formula, space group, functional, energy relative to the Pca21 structure [meV/atom]
HfO2, P42/nmc, PBEsol, 23.59